DFT results

When a Ga dangling bond (backed by two As and one O) with Si in place of the Ga near the interface of Al2O3 on Ga-terminated GaAs(001) (0.5 Å into the GaAs from interface 2, the lower cation-terminated (001) face of GaAs against Al2O3) is calculated with HSE (remark: one site in one model; this method missed its lab check), the E(+1/0) − E_V, with E_V of GaAs is 0.28 eV.